According to a mean-field microkinetic model on optB88-vdW//rev-vdW-DF2 (worse than guessing on published processes), thermal ALD of Ru on Ru(10-11) from Ru(Me-amd)2(CO)2, then O2, then H2 (doses: 10 Pa for 2 s then 100 Pa for 10 s then 100 Pa for 10 s, with 5 s purges, Me-amd: N,N'-dimethylacetamidinate) (remark: this model missed its lab check; the precursor already loosens a ligand as it lands; the model has no sink for the precursor's carbon, so any that stays limits growth; saturation is unsure, as dense layers rebuild the surface; self-limited growth) has a net Ru growth per cycle (100 °C) of 1.2 atoms/nm², a net Ru growth per cycle (200 °C) of 3.1 atoms/nm², a net Ru growth per cycle (300 °C) of 4.2 atoms/nm² and a net Ru growth per cycle (400 °C) of 3.9 atoms/nm².